First-principles data

formula; space group; theory; formation energy [eV per atom]
tetragonal Au₃CuHf₂; P4mm, No. 99; PBEsol; -0.5
Nb3ReS8; R3m; HSE06+D3(BJ); -1.2
Zr3VIn2C2; P3m1; HSE06; -0.7
orthorhombic AlAs₄Ga₄InP₂; C222, No. 21; BEEF-vdW; -0.4